Simulation summary

r²SCAN gives ZnO (P63mc) with H on 6.25% of the O sites (2.6×10²¹ cm⁻³) (periodic array of neutral dopants, at the undoped r2SCAN lattice, site symmetry 3m, no spin-orbit coupling) (remark: the same calculation in HSE06 missed its lab check; another form is close in energy, and other methods may prefer it) a computed change in the band gap on doping (between the host-like band edges) of 0.418 eV.
r²SCAN predicts that a Ga atom (neighbours O at 1.82, 1.83 and 1.87 Å; nearest metal Ga at 2.95 Å; 1.88 Å from the defect) at an O vacancy (charge +1; the missing O was bonded to 3 Ga; nearest metals Ga at 1.7 Å, Ga at 1.9 Å, Ga at 2.6 Å, Ga at 3.4 Å and Zn at 3.4 Å) in non-crystalline In–Ga–Zn oxide with [In]:[Ga]:[Zn] = 1:2:1 (remark: a learned potential made the glass; this form is never the stable one in HSE06) has a net s spin on the atom (in its PAW sphere) of 0.052 electrons, a net p spin on the atom (in its PAW sphere) of 0.076 electrons and a net d spin on the atom (in its PAW sphere) of 0.010 electrons.